When MgMo2O4 (Fd-3m) is calculated with r²SCAN+U, the calculated least direct gap is 3.36 eV.